Relaxed structures from a DFT study of these cases:
- bis(ethylcyclopentadienyl)ruthenium adsorbed on a full inhibitor layer of butanethiol (bound by BuSH → C4H9S* + ½ H2; 5.0 per nm²) on Mo(110), with half a layer of O in threefold hollows (2×1)
- the reaction Ru(EtCp)2 → C14H17Ru* + H* (by C-H scission, on the surface's metal atoms; Ru(EtCp)2 = bis(ethylcyclopentadienyl)ruthenium) at a full inhibitor layer of butanethiol (bound by BuSH → C4H9S* + ½ H2; 5.0 per nm²) on Mo(110), with half a layer of O in threefold hollows (2×1)
- the reaction [C4H9S]* + Ru(EtCp)2 → EtCp* + [C4H9S]Ru(EtCp) (Ru(EtCp)2 = bis(ethylcyclopentadienyl)ruthenium) at a full inhibitor layer of butanethiol (bound by BuSH → C4H9S* + ½ H2; 5.0 per nm²) on Mo(110), with half a layer of O in threefold hollows (2×1)
- bis(ethylcyclopentadienyl)ruthenium adsorbed on a full inhibitor layer of butanethiol (bound by BuSH → C4H9S* + ½ H2; 5.0 per nm²), less one molecule per cell, on Mo(110), with half a layer of O in threefold hollows (2×1)
- the reaction Ru(EtCp)2 → C14H17Ru* + H* (by C-H scission, on the surface's metal atoms; Ru(EtCp)2 = bis(ethylcyclopentadienyl)ruthenium) at a full inhibitor layer of butanethiol (bound by BuSH → C4H9S* + ½ H2; 5.0 per nm²), less one molecule per cell, on Mo(110), with half a layer of O in threefold hollows (2×1)
- the reaction [C4H9S]* + Ru(EtCp)2 → EtCp* + [C4H9S]Ru(EtCp) (Ru(EtCp)2 = bis(ethylcyclopentadienyl)ruthenium) at a full inhibitor layer of butanethiol (bound by BuSH → C4H9S* + ½ H2; 5.0 per nm²), less one molecule per cell, on Mo(110), with half a layer of O in threefold hollows (2×1)

They can include metastable forms and reference structures, such as a clean host or a free molecule. Learned potentials proposed many of the starting structures, and made any amorphous part.

A slab (C36H81Mo104O13S9), relaxed in r2SCAN+rVV10 with the first 52 atoms held:
243
Lattice="13.7045 0 0 -5.4097 13.2607 0 0 0 27.5" pbc="T T F"
Mo 2.164 0.51 6
Mo 9.016 0.51 6
Mo -0.361 1.53 6
Mo 6.492 1.53 6
Mo 3.967 2.55 6
Mo 10.819 2.55 6
Mo 1.443 3.57 6
Mo 8.295 3.57 6
Mo -1.082 4.59 6
Mo 5.77 4.59 6
Mo 3.246 5.61 6
Mo 10.098 5.61 6
Mo 0.721 6.63 6
Mo 7.573 6.63 6
Mo -1.803 7.65 6
Mo 5.049 7.65 6
Mo 2.525 8.671 6
Mo 9.377 8.671 6
Mo 0 9.691 6
Mo 6.852 9.691 6
Mo -2.525 10.711 6
Mo 4.328 10.711 6
Mo 1.803 11.731 6
Mo 8.655 11.731 6
Mo -0.721 12.751 6
Mo 6.131 12.751 6
Mo 0 0 8.223
Mo 6.852 0 8.223
Mo 4.328 1.02 8.223
Mo 11.18 1.02 8.223
Mo 1.803 2.04 8.223
Mo 8.655 2.04 8.223
Mo -0.721 3.06 8.223
Mo 6.131 3.06 8.223
Mo 3.606 4.08 8.223
Mo 10.459 4.08 8.223
Mo 1.082 5.1 8.223
Mo 7.934 5.1 8.223
Mo -1.443 6.12 8.223
Mo 5.41 6.12 8.223
Mo 2.885 7.14 8.223
Mo 9.737 7.14 8.223
Mo 0.361 8.161 8.223
Mo 7.213 8.161 8.223
Mo -2.164 9.181 8.223
Mo 4.688 9.181 8.223
Mo 2.164 10.201 8.223
Mo 9.016 10.201 8.223
Mo -0.361 11.221 8.223
Mo 6.492 11.221 8.223
Mo -2.885 12.241 8.223
Mo 3.967 12.241 8.223
Mo 2.197 0.502 10.42
Mo -0.351 1.538 10.413
Mo 1.468 3.553 10.439
Mo 8.32 3.561 10.422
Mo 5.777 4.576 10.404
Mo 3.272 5.618 10.418
Mo 0.728 6.623 10.433
Mo -1.797 7.633 10.443
Mo 5.079 7.644 10.418
Mo 9.37 8.666 10.442
Mo 6.88 9.693 10.433
Mo 4.336 10.704 10.432
Mo 1.806 11.712 10.446
Mo 8.686 11.73 10.427
Mo 9.029 0.504 10.477
Mo 6.502 1.516 10.471
Mo 3.99 2.558 10.46
Mo 10.827 2.557 10.461
Mo -1.059 4.592 10.493
Mo 10.14 5.622 10.479
Mo 7.579 6.614 10.46
Mo 2.563 8.669 10.486
Mo 0.03 9.685 10.483
Mo -2.527 10.701 10.473
Mo -0.725 12.745 10.458
Mo 6.166 12.762 10.486
Mo 0.172 0.053 12.636
Mo 1.789 2.083 12.609
Mo 6.269 3.086 12.647
Mo 3.704 4.106 12.628
Mo 7.892 5.117 12.614
Mo 9.825 7.114 12.639
Mo 2.892 7.212 12.644
Mo 0.394 8.24 12.61
Mo 6.501 11.277 12.637
Mo 3.972 12.312 12.625
Mo 11.326 1.085 12.7
Mo 8.728 2.061 12.704
Mo -0.711 3.166 12.675
Mo 1.274 5.167 12.678
Mo 5.39 6.151 12.675
Mo 7.294 8.203 12.739
Mo -2.2 9.164 12.662
Mo 4.877 9.208 12.66
Mo 8.976 10.193 12.739
Mo -0.27 11.221 12.671
Mo -2.82 12.275 12.734
Mo 1.423 13.259 12.69
Mo 4.293 1.022 12.755
Mo 10.432 4.078 12.761
Mo -1.256 6.168 12.86
Mo 2.329 10.301 12.855
O 8.443 0.396 13.821
O 5.991 1.473 13.823
O 3.315 2.503 13.813
O 0.963 3.488 13.787
O 9.395 5.498 13.828
O 7.025 6.526 13.808
O 4.492 7.558 13.834
O 1.946 8.537 13.846
O -0.613 9.549 13.773
O -3.076 10.617 13.829
O 8.097 11.699 13.823
O 5.561 12.669 13.778
O -1.645 4.473 13.906
S 12.96 1.312 14.545
S 5.205 4.49 14.495
S -2.463 7.434 14.568
S 4.083 10.385 14.643
S 0.533 6.243 14.744
S 1.115 11.502 14.657
S 9.891 2.684 14.751
S 8.403 8.917 14.79
S -1.692 12.989 14.781
H 7.565 2.928 15.394
H 6.779 10.616 15.353
H 3.245 3.841 15.744
H -3.901 13.038 15.737
H 11.307 0.124 15.843
H 2.256 1.391 15.779
C 8.506 3.241 15.85
H 0.46 4.07 15.788
H 8.547 4.333 15.848
H -0.8 10.634 15.824
H 10.789 5.537 15.938
H 4.131 8.367 15.932
H 0.579 9.539 15.929
C 7.21 9.771 15.886
C 2.429 0.324 15.955
C 4.177 4.338 16.018
H 9.484 6.734 16.03
C 0.268 10.581 16.034
C 12.322 0.459 16.053
C 0.14 5.065 16.105
C 10.566 6.598 16.067
H 6.419 9.046 16.088
H 2.566 9.156 16.061
C 3.64 9.33 16.09
H -0.944 5.038 16.22
H 7.55 12.84 16.171
H 3.974 5.37 16.318
H 9.101 0.595 16.749
H 7.397 0.95 16.75
H 5.155 2.561 16.717
H 8.852 10.699 16.912
H 11.777 2.28 17.032
C 4.951 3.577 17.077
C 12.401 1.402 17.234
C 8.629 2.643 17.24
H 5.923 4.057 17.23
H 1.92 5.514 17.236
H -1.424 7.164 17.231
C 7.892 10.229 17.166
C 8.328 1.148 17.296
H -0.281 1.772 17.349
C -2.515 7.189 17.313
C 2.917 0.026 17.365
C 0.835 5.514 17.383
H -2.788 8.248 17.395
C 4.087 10.016 17.369
H 5.17 10.162 17.36
H 3.659 11.023 17.422
C 0.599 11.162 17.389
H -2.198 12.232 17.418
H 0.294 12.214 17.425
H 3.823 0.607 17.572
H 0.564 6.549 17.62
H 7.277 11.014 17.626
H 1.678 11.145 17.561
H 9.623 2.845 17.658
H 8.661 8.302 17.705
H 7.916 3.172 17.887
H 3.214 3.069 18.243
C 8.104 9.116 18.179
H -4.446 12.983 18.188
H 0.782 3.583 18.325
H -1.188 10.401 18.321
C 1.866 0.293 18.434
H 10.939 0.32 18.376
H 1.576 1.349 18.415
C 4.193 3.537 18.398
H 10.966 5.368 18.435
H 0.185 9.326 18.438
C 11.944 0.727 18.523
H 4.105 8.204 18.526
H 7.128 8.698 18.454
C -0.106 10.382 18.497
C 0.475 4.609 18.558
C 10.755 6.436 18.568
C 3.703 9.22 18.612
C 8.211 0.649 18.73
H -0.615 4.576 18.664
H 3.994 4.566 18.715
H 9.668 6.516 18.686
H 2.613 9.112 18.654
H 7.18 13.129 18.736
H 2.68 12.826 18.774
H 7.349 1.097 19.229
H 5.14 1.765 19.208
H -3.875 9.972 19.167
H 9.095 0.91 19.318
C 8.832 9.602 19.423
H 11.312 2.543 19.53
C 4.956 2.804 19.491
C 11.959 1.68 19.711
H 5.927 3.273 19.67
H -1.164 6.837 19.72
H 2.196 4.999 19.823
C -2.246 6.952 19.815
C -3.067 13.18 19.831
H -0.736 2.06 19.891
C 1.107 5.047 19.873
C 4.217 9.874 19.887
H 5.308 9.937 19.879
H 8.29 10.428 19.893
C 0.206 10.933 19.882
H -2.788 12.124 19.879
H -2.45 8.014 19.968
H 3.835 10.894 19.985
H -0.081 11.985 19.955
H 3.219 0.505 20.117
H 0.838 6.077 20.118
H 1.276 10.869 20.095
H 8.948 8.812 20.167
H 4.405 2.803 20.434
H 1.566 0.093 20.579
H 11.617 1.191 20.625
H 0.783 4.413 20.702
H -2.562 6.415 20.712
H -0.325 10.385 20.663
H 3.92 9.317 20.777

A slab (C39H81Mo104O13S8), relaxed in r2SCAN+rVV10 with the first 52 atoms held:
245
Lattice="13.7045 0 0 -5.4097 13.2607 0 0 0 32.5" pbc="T T F"
Mo 2.164 0.51 6
Mo 9.016 0.51 6
Mo -0.361 1.53 6
Mo 6.492 1.53 6
Mo 3.967 2.55 6
Mo 10.819 2.55 6
Mo 1.443 3.57 6
Mo 8.295 3.57 6
Mo -1.082 4.59 6
Mo 5.77 4.59 6
Mo 3.246 5.61 6
Mo 10.098 5.61 6
Mo 0.721 6.63 6
Mo 7.573 6.63 6
Mo -1.803 7.65 6
Mo 5.049 7.65 6
Mo 2.525 8.671 6
Mo 9.377 8.671 6
Mo 0 9.691 6
Mo 6.852 9.691 6
Mo -2.525 10.711 6
Mo 4.328 10.711 6
Mo 1.803 11.731 6
Mo 8.655 11.731 6
Mo -0.721 12.751 6
Mo 6.131 12.751 6
Mo 0 0 8.223
Mo 6.852 0 8.223
Mo 4.328 1.02 8.223
Mo 11.18 1.02 8.223
Mo 1.803 2.04 8.223
Mo 8.655 2.04 8.223
Mo -0.721 3.06 8.223
Mo 6.131 3.06 8.223
Mo 3.606 4.08 8.223
Mo 10.459 4.08 8.223
Mo 1.082 5.1 8.223
Mo 7.934 5.1 8.223
Mo -1.443 6.12 8.223
Mo 5.41 6.12 8.223
Mo 2.885 7.14 8.223
Mo 9.737 7.14 8.223
Mo 0.361 8.161 8.223
Mo 7.213 8.161 8.223
Mo -2.164 9.181 8.223
Mo 4.688 9.181 8.223
Mo 2.164 10.201 8.223
Mo 9.016 10.201 8.223
Mo -0.361 11.221 8.223
Mo 6.492 11.221 8.223
Mo -2.885 12.241 8.223
Mo 3.967 12.241 8.223
Mo 2.2 0.502 10.429
Mo -0.348 1.518 10.424
Mo 1.471 3.555 10.444
Mo 8.313 3.576 10.419
Mo 5.775 4.585 10.414
Mo 3.28 5.623 10.431
Mo 0.732 6.623 10.441
Mo -1.792 7.628 10.449
Mo 5.063 7.651 10.401
Mo 9.399 8.664 10.407
Mo 6.866 9.693 10.4
Mo 4.329 10.715 10.434
Mo 9.029 0.518 10.482
Mo 6.494 1.529 10.473
Mo 3.985 2.562 10.466
Mo 10.83 2.551 10.458
Mo -1.054 4.586 10.499
Mo 10.132 5.618 10.47
Mo 7.582 6.625 10.459
Mo 2.562 8.67 10.49
Mo 0.029 9.686 10.486
Mo -2.513 10.705 10.457
Mo 1.805 11.723 10.451
Mo 8.684 11.707 10.451
Mo -0.728 12.749 10.463
Mo 6.167 12.756 10.497
Mo 1.794 2.083 12.619
Mo 6.276 3.086 12.635
Mo 7.899 5.113 12.639
Mo 9.801 7.122 12.636
Mo 0.392 8.238 12.636
Mo 7.335 8.198 12.598
Mo 4.888 9.175 12.641
Mo 8.975 10.212 12.629
Mo 3.984 12.313 12.638
Mo 0.16 0.047 12.672
Mo 11.344 1.109 12.748
Mo 8.72 2.059 12.675
Mo -0.701 3.156 12.664
Mo 3.705 4.124 12.661
Mo 10.441 4.088 12.732
Mo 1.277 5.166 12.688
Mo 5.409 6.172 12.7
Mo 2.9 7.215 12.657
Mo -2.216 9.162 12.68
Mo -0.278 11.208 12.662
Mo 6.491 11.237 12.655
Mo 1.416 13.253 12.704
Mo 4.289 1.012 12.775
Mo -1.282 6.186 12.843
Mo 2.333 10.289 12.842
Mo -2.833 12.291 12.751
O 8.444 0.411 13.816
O 5.987 1.488 13.824
O 3.327 2.523 13.819
O 0.95 3.481 13.798
O 9.411 5.489 13.837
O 7.101 6.659 13.792
O -0.619 9.568 13.787
O -3.161 10.589 13.817
O 8.091 11.588 13.817
O 5.587 12.674 13.77
O -1.644 4.474 13.868
O 4.498 7.562 13.861
O 1.957 8.54 13.861
S 5.204 4.573 14.515
S -2.529 7.52 14.539
S 13.009 1.241 14.621
S 4.134 10.415 14.571
S 1.13 11.518 14.628
S 10.016 2.603 14.659
S 0.456 6.268 14.715
S -1.779 13.036 14.82
H 7.666 2.595 15.319
H 2.137 1.577 15.511
H 3.546 5.815 15.699
C 8.601 2.802 15.843
H 0.08 4.123 15.763
H 7.689 9.522 15.777
H -0.769 10.694 15.845
H 11.3 0.084 15.858
H -3.904 11.16 15.949
C 12.359 0.259 16.043
C 2.603 0.73 16.014
C 4.197 4.99 16.004
H 9.28 7.396 16.004
H 0.619 9.606 15.963
C 0.301 10.649 16.045
H 7.473 12.558 16.015
H 8.613 3.856 16.138
C -0.118 5.152 16.067
H -1.2 5.279 16.137
H 10.313 5.95 16.092
C 10.309 7.043 16.1
H 4.342 8.566 16.065
C 3.787 9.505 16.136
H 3.586 4.11 16.222
H 2.722 9.272 16.162
H 1.826 0.049 16.37
H 8.825 0.828 16.631
H 4.32 1.802 16.718
C 8.125 9.884 16.702
H 5.787 6.182 16.809
C 9.239 10.792 16.796
C 8.77 1.854 17.013
C 3.517 1.184 17.14
C 5.121 5.377 17.143
H 5.323 10.582 17.187
H 3.751 11.357 17.226
C 12.591 1.005 17.34
H 12.119 1.995 17.288
H 1.644 5.288 17.295
H -1.622 7.402 17.262
C -2.691 7.643 17.298
H -2.781 8.733 17.26
C 4.251 10.383 17.287
H 5.764 4.526 17.396
C 0.575 5.512 17.369
C 0.64 11.272 17.379
H 0.378 12.336 17.365
H -0.042 1.175 17.494
H 6.672 1.758 17.461
H 9.715 2.057 17.529
H 4.003 0.307 17.584
H 0.501 6.591 17.555
H 1.715 11.216 17.573
H 2.342 2.86 17.824
C 7.606 1.973 17.993
C 7.704 9.578 17.992
H 3.742 6.704 18.124
C -4.231 11.039 18.143
C 2.794 1.952 18.241
H 10.954 0.034 18.34
H 7.533 3.008 18.348
H 0.019 3.674 18.345
H 6.887 8.922 18.258
H -1.199 10.593 18.265
C 4.347 5.826 18.378
C 12.022 0.212 18.513
C -0.035 4.75 18.543
H 0.147 9.498 18.494
C -0.127 10.56 18.492
H 7.092 12.488 18.535
H 1.965 1.346 18.624
H -1.101 4.996 18.608
H 10.476 6.038 18.638
C 10.415 7.134 18.606
H 9.353 7.398 18.633
C 3.981 9.75 18.648
H -3.463 11.679 18.562
H 3.641 5.042 18.667
H 4.525 8.802 18.716
H 2.916 9.499 18.739
H 2.388 13.252 18.839
C 8.526 10.293 18.907
H 4.596 2.883 19.016
C 7.758 1.029 19.177
H 6.017 6.891 19.267
C 3.742 2.304 19.381
C 5.272 6.141 19.545
H 8.68 1.235 19.727
H 5.468 10.907 19.709
C 12.219 0.926 19.843
H 4.137 1.397 19.845
H 11.748 1.913 19.834
H 1.702 4.776 19.84
H -1.51 7.486 19.796
C -2.576 7.734 19.81
H -2.667 8.823 19.796
C 4.406 10.665 19.79
H 3.851 11.606 19.764
H 6.923 1.119 19.874
C 0.65 5.066 19.866
H 5.813 5.246 19.864
C 0.133 11.165 19.863
H -0.168 12.216 19.888
H -0.422 1.07 20.054
H 0.61 6.137 20.083
H 1.195 11.123 20.121
H 3.248 2.888 20.16
H 4.718 6.522 20.406
C 8.397 10.321 20.391
H 6.705 8.979 20.629
H -0.423 10.639 20.642
H 11.789 0.358 20.671
H 0.178 4.538 20.696
H 8.272 8.182 20.734
H 7.826 11.215 20.69
H -2.991 7.37 20.752
H 4.234 10.201 20.763
H 9.389 10.464 20.836
C 7.727 9.091 20.995
H 7.682 9.162 22.083

A slab (C39H81Mo104O13S8, net moment 0.7 μB), relaxed in r2SCAN+rVV10 with the first 52 atoms held:
245
Lattice="13.7045 0 0 -5.4097 13.2607 0 0 0 32.5" pbc="T T F"
Mo 2.164 0.51 6
Mo 9.016 0.51 6
Mo -0.361 1.53 6
Mo 6.492 1.53 6
Mo 3.967 2.55 6
Mo 10.819 2.55 6
Mo 1.443 3.57 6
Mo 8.295 3.57 6
Mo -1.082 4.59 6
Mo 5.77 4.59 6
Mo 3.246 5.61 6
Mo 10.098 5.61 6
Mo 0.721 6.63 6
Mo 7.573 6.63 6
Mo -1.803 7.65 6
Mo 5.049 7.65 6
Mo 2.525 8.671 6
Mo 9.377 8.671 6
Mo 0 9.691 6
Mo 6.852 9.691 6
Mo -2.525 10.711 6
Mo 4.328 10.711 6
Mo 1.803 11.731 6
Mo 8.655 11.731 6
Mo -0.721 12.751 6
Mo 6.131 12.751 6
Mo 0 0 8.223
Mo 6.852 0 8.223
Mo 4.328 1.02 8.223
Mo 11.18 1.02 8.223
Mo 1.803 2.04 8.223
Mo 8.655 2.04 8.223
Mo -0.721 3.06 8.223
Mo 6.131 3.06 8.223
Mo 3.606 4.08 8.223
Mo 10.459 4.08 8.223
Mo 1.082 5.1 8.223
Mo 7.934 5.1 8.223
Mo -1.443 6.12 8.223
Mo 5.41 6.12 8.223
Mo 2.885 7.14 8.223
Mo 9.737 7.14 8.223
Mo 0.361 8.161 8.223
Mo 7.213 8.161 8.223
Mo -2.164 9.181 8.223
Mo 4.688 9.181 8.223
Mo 2.164 10.201 8.223
Mo 9.016 10.201 8.223
Mo -0.361 11.221 8.223
Mo 6.492 11.221 8.223
Mo -2.885 12.241 8.223
Mo 3.967 12.241 8.223
Mo 2.2 0.502 10.43
Mo -0.347 1.519 10.424
Mo 1.471 3.555 10.445
Mo 8.314 3.576 10.42
Mo 5.775 4.585 10.414
Mo 3.281 5.623 10.431
Mo 0.732 6.622 10.441
Mo -1.792 7.628 10.449
Mo 5.063 7.651 10.401
Mo 9.4 8.664 10.406
Mo 6.867 9.694 10.399
Mo 4.33 10.715 10.434
Mo 9.03 0.518 10.482
Mo 6.495 1.529 10.473
Mo 3.985 2.562 10.466
Mo 10.83 2.551 10.458
Mo -1.054 4.586 10.5
Mo 10.132 5.619 10.47
Mo 7.583 6.625 10.459
Mo 2.562 8.671 10.49
Mo 0.029 9.686 10.486
Mo -2.513 10.705 10.457
Mo 1.805 11.724 10.451
Mo 8.685 11.708 10.452
Mo -0.728 12.749 10.463
Mo 6.167 12.756 10.497
Mo 1.794 2.083 12.619
Mo 6.276 3.087 12.633
Mo 7.899 5.114 12.639
Mo 9.802 7.122 12.636
Mo 0.391 8.239 12.635
Mo 7.336 8.198 12.596
Mo 4.888 9.176 12.641
Mo 8.974 10.213 12.628
Mo 3.984 12.314 12.637
Mo 0.159 0.047 12.673
Mo 11.344 1.109 12.747
Mo 8.72 2.059 12.675
Mo -0.701 3.156 12.663
Mo 3.705 4.124 12.66
Mo 10.441 4.087 12.733
Mo 1.278 5.165 12.688
Mo 5.41 6.172 12.701
Mo 2.9 7.216 12.657
Mo -2.216 9.164 12.681
Mo -0.277 11.208 12.662
Mo 6.491 11.238 12.655
Mo 1.416 13.253 12.702
Mo 4.29 1.012 12.775
Mo -1.281 6.186 12.843
Mo 2.334 10.29 12.843
Mo -2.832 12.291 12.752
O 8.443 0.411 13.816
O 5.988 1.489 13.823
O 3.327 2.523 13.819
O 0.949 3.481 13.798
O 9.411 5.49 13.838
O 7.101 6.661 13.793
O -0.62 9.569 13.789
O -3.164 10.588 13.822
O 8.089 11.586 13.822
O 5.586 12.674 13.771
O -1.643 4.473 13.869
O 4.498 7.562 13.861
O 1.956 8.54 13.862
S 5.204 4.573 14.516
S -2.526 7.517 14.54
S 13.01 1.243 14.623
S 4.137 10.413 14.575
S 1.132 11.519 14.63
S 10.014 2.604 14.661
S 0.459 6.267 14.717
S -1.778 13.037 14.824
H 7.663 2.596 15.319
H 2.146 1.589 15.512
H 3.543 5.813 15.699
C 8.598 2.804 15.843
H 0.088 4.118 15.759
H 7.712 9.508 15.783
H -0.766 10.691 15.846
H 11.293 0.092 15.857
C 12.353 0.262 16.043
C 2.608 0.739 16.015
C 4.194 4.988 16.002
H 9.284 7.368 16.006
H 0.621 9.602 15.961
C 0.304 10.645 16.044
H -3.883 11.154 15.955
H 7.459 12.558 16.011
H 8.608 3.857 16.14
C -0.113 5.146 16.065
H -1.195 5.269 16.136
H 10.325 5.931 16.087
C 10.316 7.024 16.099
H 4.34 8.556 16.062
C 3.788 9.496 16.135
H 3.583 4.108 16.219
H 2.722 9.265 16.161
H 1.825 0.065 16.372
H 8.822 0.829 16.63
H 4.326 1.807 16.719
C 8.142 9.871 16.71
H 5.783 6.178 16.81
C 9.263 10.788 16.805
C 8.768 1.855 17.013
C 3.523 1.189 17.141
C 5.116 5.373 17.143
H 5.322 10.573 17.187
H 3.752 11.347 17.229
C 12.588 1.004 17.341
H 12.12 1.995 17.29
H 1.648 5.279 17.295
H -1.615 7.376 17.261
C -2.684 7.621 17.298
H -2.763 8.712 17.259
C 4.251 10.371 17.288
H 5.759 4.521 17.395
C 0.579 5.503 17.369
C 0.644 11.266 17.379
H 0.383 12.33 17.366
H -0.045 1.171 17.495
H 6.671 1.759 17.466
H 9.714 2.058 17.527
H 4.011 0.311 17.582
H 0.506 6.582 17.557
H 1.719 11.21 17.572
H 2.351 2.865 17.831
C 7.606 1.973 17.996
C 7.717 9.57 17.991
H 3.738 6.698 18.127
C -4.215 11.041 18.142
C 2.803 1.955 18.246
H 10.947 0.041 18.342
H 0.023 3.664 18.342
H 6.901 8.913 18.256
H -1.193 10.588 18.267
H 7.534 3.007 18.352
C 4.344 5.821 18.379
C 12.016 0.214 18.514
C -0.03 4.74 18.542
H 0.152 9.492 18.494
C -0.121 10.555 18.493
H 7.079 12.487 18.536
H 1.973 1.35 18.628
H -1.097 4.984 18.608
H 10.482 6.021 18.641
C 10.424 7.116 18.608
H 9.361 7.378 18.635
C 3.983 9.739 18.65
H -3.448 11.682 18.561
H 3.638 5.037 18.669
H 4.525 8.79 18.718
H 2.918 9.488 18.74
H 2.388 13.251 18.839
C 8.538 10.291 18.908
H 4.605 2.883 19.023
C 7.761 1.028 19.179
H 6.014 6.884 19.268
C 3.751 2.304 19.386
C 5.269 6.135 19.547
H 8.685 1.232 19.727
H 5.467 10.899 19.712
C 12.217 0.924 19.845
H 4.146 1.396 19.848
H 11.75 1.913 19.839
H 1.706 4.761 19.84
H -1.501 7.465 19.797
C -2.566 7.716 19.811
H -2.651 8.806 19.797
C 4.405 10.654 19.792
H 3.85 11.596 19.766
H 6.927 1.118 19.878
C 0.654 5.053 19.866
H 5.811 5.24 19.864
C 0.14 11.159 19.865
H -0.159 12.211 19.889
H -0.423 1.066 20.056
H 0.616 6.124 20.084
H 1.202 11.115 20.121
H 3.257 2.886 20.167
H 4.717 6.515 20.408
C 8.41 10.319 20.392
H 6.713 8.982 20.63
H -0.415 10.634 20.644
H 11.786 0.357 20.673
H 0.181 4.525 20.696
H 8.28 8.181 20.734
H 7.842 11.217 20.683
H -2.981 7.355 20.754
H 4.234 10.191 20.766
H 9.402 10.461 20.835
C 7.736 9.091 20.995
H 7.694 9.163 22.083

A molecule (C11H18RuS), relaxed in r2SCAN+rVV10:
31
C11H18RuS
C -1.601 1.316 -3.264
C -1.685 2.346 -2.147
C -1.269 1.768 -0.798
C -1.312 2.693 0.402
S -0.713 1.694 1.811
H -0.583 0.934 -3.365
H -2.253 0.464 -3.057
H -1.898 1.741 -4.223
H -2.707 2.73 -2.064
H -1.046 3.204 -2.376
H -1.933 0.891 -0.595
H -0.211 1.399 -0.926
H -2.326 3.051 0.595
H -0.665 3.563 0.259
Ru -0.379 -0.103 0.474
C 1.111 -1.468 -0.248
C 1.129 -1.36 1.195
C 2.297 -0.963 2.033
C 3.199 -2.158 2.351
C -0.153 -1.81 1.663
C -0.949 -2.159 0.515
C -0.152 -1.98 -0.653
H 1.928 -1.198 -0.901
H 2.867 -0.191 1.508
H 1.935 -0.507 2.958
H 3.579 -2.613 1.434
H 2.65 -2.924 2.899
H 4.053 -1.852 2.957
H -0.464 -1.866 2.696
H -1.97 -2.509 0.535
H -0.478 -2.134 -1.671
